{"compound": "O3 on fluorinated cubic bixbyite In2O3(111) at 10.1 F nm⁻²", "system": "associative (non-dissociative) adsorption at 0.56 nm⁻²", "method": "r2SCAN+rVV10", "remark": "not checked against measurements; one of several forms of this termination", "adsorbate binding energy E_b (more negative = stronger binding) [eV]": -0.72}
{"compound": "SiH3N(CH3)2 adsorbed on Si-terminated NiSi2(111) precovered with 1.7 PF3 per nm²", "system": "1.15 nm² cell", "method": "rev-vdW-DF2", "remark": "this method missed its lab check on clean surfaces; an adsorbed state may be short-lived", "adsorption energy ΔE_ads (exothermic negative) [eV]": -1.34, "change in adsorption energy relative to the clean surface (positive = weaker binding) [eV]": -0.41}